formula & space group & method & remark & enthalpy of mixing ΔH$_{mix}$ from the F-43m end members CuI and CuCl [meV atom⁻¹] \\
\hline
Cu2ICl & P-4m2 & r2SCAN+D4 & doubtful: the cell and its end members may not have kept one structure & 24.15 \\